DFT results

* single N₂ molecule + free-standing monolayer 1H-WS₂ with two V_S, one per face, at minimum separation, physisorbed: r²SCAN+rVV10 (remark: the molecule can also react with the sheet) r_NN of the molecule 1.099 Å, maximum displacement d_max of any atom in the sheet 0.00 Å, total spin magnetic moment 0.00 μB